[DFT-PBEsol] In4GaAs3Sb2 (space group Cm), neutral interstitial As (As_i), 30-atom supercell, referenced to the pure elements: formation energy E_f = 2.11 eV